When a (11-20) slab of InGaPSb (No. 160) (film thickness 8.6 Å) is calculated with DFT-PBE, the E_vac − E_VBM is 4.80 eV.